Computed values

r2SCAN predicts that the 193Ir Mössbauer spectrum of Y<sub>4</sub>Ir<sub>2</sub>In<sub>5</sub> (#10) has a quadrupolar splitting for Ir of 5.01 mm/s, an EFG V<sub>zz</sub> (Ir) of 32.3 ×10²¹ V/m² and an iridium electric field gradient (EFG) asymmetry parameter of 0.21.
r2SCAN predicts that the 197Au Mössbauer spectrum of Pd<sub>2</sub>AuZn<sub>6</sub> (#189) has a quadrupolar splitting for Au of -0.32 mm/s, an EFG V<sub>zz</sub> (Au) of -3.03 ×10²¹ V/m² and a gold electric field gradient (EFG) asymmetry parameter of 0.00.
r2SCAN+rVV10 predicts that the 197Au Mössbauer spectrum of PuAuBi2 (P4/nmm) has a quadrupolar splitting for Au of -0.71 mm/s, an EFG V<sub>zz</sub> (Au) of -6.66 ×10²¹ V/m² and a gold electric field gradient (EFG) asymmetry parameter of 0.00.
r2SCAN gives the 193Ir Mössbauer spectrum of LaIrCuIn<sub>5</sub> (#44) a quadrupolar splitting for Ir of -0.26 mm/s, an EFG V<sub>zz</sub> (Ir) of -1.56 ×10²¹ V/m² and an iridium electric field gradient (EFG) asymmetry parameter of 0.80.
r2SCAN predicts that the 197Au Mössbauer spectrum of Sc<sub>3</sub>PdAu<sub>2</sub> (#123) has a quadrupolar splitting for Au of -0.15 mm/s, an EFG V<sub>zz</sub> (Au) of -1.43 ×10²¹ V/m² and a gold electric field gradient (EFG) asymmetry parameter of 0.00.
r2SCAN gives the 197Au Mössbauer spectrum of La2Ni4AuP3 (P-4m2) a quadrupolar splitting for Au of 1.47 mm/s, an EFG V<sub>zz</sub> (Au) of 13.9 ×10²¹ V/m² and a gold electric field gradient (EFG) asymmetry parameter of 0.00.
r2SCAN+rVV10 gives the 197Au Mössbauer spectrum of SrYAuTe<sub>3</sub> (#63) a quadrupolar splitting for Au of 0.73 mm/s, an EFG V<sub>zz</sub> (Au) of 6.38 ×10²¹ V/m² and a gold electric field gradient (EFG) asymmetry parameter of 0.68.
r2SCAN predicts that the 197Au Mössbauer spectrum of YPd<sub>9</sub>Au<sub>2</sub> (#123) has a quadrupolar splitting for Au of -0.01 mm/s.
r2SCAN gives the 197Au Mössbauer spectrum of CuAgAuZn<sub>3</sub> (#11) a quadrupolar splitting for Au of 1.04 mm/s, an EFG V<sub>zz</sub> (Au) of 8.76 ×10²¹ V/m² and a gold electric field gradient (EFG) asymmetry parameter of 0.85.
r2SCAN gives the 197Au Mössbauer spectrum of Ti<sub>3</sub>AuC (#11) a quadrupolar splitting for Au of -2.13 mm/s, an EFG V<sub>zz</sub> (Au) of -19.3 ×10²¹ V/m² and a gold electric field gradient (EFG) asymmetry parameter of 0.52.
r2SCAN predicts that the 193Ir Mössbauer spectrum of FeIrPd (P4/nmm) has a quadrupolar splitting for Ir of 0.51 mm/s, an EFG V<sub>zz</sub> (Ir) of 3.09 ×10²¹ V/m² and an iridium electric field gradient (EFG) asymmetry parameter of 0.64.
r2SCAN gives the 197Au Mössbauer spectrum of Ba<sub>2</sub>Pd<sub>3</sub>AuGa<sub>4</sub> (#115) a quadrupolar splitting for Au of 2.21 mm/s, an EFG V<sub>zz</sub> (Au) of 20.8 ×10²¹ V/m² and a gold electric field gradient (EFG) asymmetry parameter of 0.00.